DFT results

- beryllium volume diffusion in crystalline fcc rhodium: PBEsol (remark: the same calculation in r2SCAN missed its lab check) energy difference between substitutional Be and the most stable state of Be there 0.00 eV, excess energy of the Be_Rh–V_Rh defect complex over the most favorable Be state there 2.04 eV, relative energy of the Be interstitial or interstitialcy, referenced to the most stable Be state there 1.51 eV